{"formula": "Li2TeIBr5", "sg": "Cm", "xc": "optB88-vdW", "softest optical mode frequency at q = 0 (negative if unstable) [cm⁻¹]": 59.09}
{"formula": "AlB3P4", "sg": "R3m", "xc": "TM", "electronic DOS in a window of about ±0.2 eV centered on the Fermi energy [states/eV per atom]": 0.060}
{"formula": "MgCdSeS", "sg": "Pmm2", "xc": "PET-OMat-S (machine-learned potential)", "ΔH_f [eV per atom]": -0.88}
{"formula": "Pb5STe4", "sg": "R-3m", "xc": "DFT-r2SCAN", "ΔH_f [eV per atom]": -0.53}
{"formula": "K4InI4Br", "sg": "Cm", "xc": "DFT-r2SCAN", "mean nearest-neighbour (NN) distance of bromine for a coordination number of 6 [Å]": 3.407, "mean nearest-neighbour (NN) distance of iodine for a coordination number of 6 [Å]": 3.518}
{"formula": "Fr2AsOF5", "sg": "I4mm", "xc": "DFT-PBEsol", "average volume per atom [A^3/atom]": 21.5}
{"formula": "γ′-tetranickel nitride", "case": "(001) biaxial strain, ε = +1.2%", "xc": "CHGNet 0.3.0 (machine-learned potential)", "average volume per atom [A^3/atom]": 10.4}
{"formula": "CsVOBrCl3", "sg": "P1", "case": "-2% biaxial strain in the (100) plane", "xc": "DFT-HSE06", "calculated minimum vertical band gap [eV]": 2.122}
{"formula": "Mo2RuRh3Si2", "sg": "I4mm", "xc": "DFT-PBEsol", "average volume per atom [A^3/atom]": 13.3}
{"formula": "MgAg2Al2", "sg": "C2/m", "case": "(001) biaxial strain, ε = +1.2%", "xc": "EAM (force field)", "remark": "doubtful: it relaxed to a cell whose proportions differ from the given one's by over 8%", "softest optical mode frequency at q = 0 (negative if unstable) [cm⁻¹]": 14.11}
{"formula": "Ga4SbAsBi2", "sg": "I-4", "xc": "DFT-HSE06", "ΔH_f [eV per atom]": -0.18}
{"formula": "Be2SSe", "sg": "P-4m2", "xc": "SOGGA", "average volume per atom [A^3/atom]": 15.4}
{"formula": "Zr2PdIrCu2In2", "sg": "P-4m2", "xc": "DFT-r2SCAN", "300 K lattice-scattering resistivity in the basal plane [micro-ohm cm]": 63.78, "c-axis electron-phonon resistivity at 300 K [micro-ohm cm]": 63.19, "total EPC strength λ": 0.661, "average distance an electron travels between collisions at 300 K [nm]": 2.781}
{"formula": "trigonal LN", "case": "(0001) biaxial strain, ε = -0.5%", "xc": "HSE06+BSE", "lowest direct exciton binding energy [eV]": 0.695, "E_opt (first bright exciton) [eV]": 4.591, "refractive index n at 589 nm with electron-hole interaction": 2.365, "experiment": "unstrained LiNbO3 (R3c): refractive index = 2.2 (at 1060 nm, 298 K)"}
{"formula": "CaZnAl", "sg": "Imma", "xc": "DFT-r2SCAN", "ΔH_f [eV per atom]": -0.33}
{"formula": "KAcPH", "sg": "P4/nmm", "xc": "SevenNet-0 (machine-learned potential)", "average volume per atom [A^3/atom]": 23.8}